Computed values

Q: What does LDA give for the (010) surface plane of Pb₂O₃ (space group P2₁/c) (11.5 Å film) (remark: doubtful: it includes the strain energy of another functional's geometry)?
A: The surface energy σ is 1.0 J/m2.